Calculated properties

tantalum metal (space group Im-3m, No. 229) by GGA-PBEsol -> elastic modulus C44 81.18 GPa, Poisson's ratio from the Hill-averaged bulk and shear moduli 0.346, polycrystalline longitudinal sound velocity 4.232 km s⁻¹, transverse acoustic velocity v_T in polycrystalline form 2.056 km s⁻¹, θ_D^el 263.9 K; vs observed: C44 82 GPa (bcc), Poisson's ratio 0.35 (bcc, soft annealed), longitudinal speed of sound 4.146 km/s (bcc, zero-pressure term of linear pressure relation), transverse speed of sound 2036 m/s, or 2.036 km/s (293 K), Debye temperature 230 K (approximate value)
zinc-blende tantalum mononitride (space group F-43m, No. 216) by GGA-PBE -> electronic DOS in a window of about ±0.2 eV centered on the Fermi energy 0.622 states/eV per atom, mean carrier speed at the Fermi energy 3.876 10⁵ m/s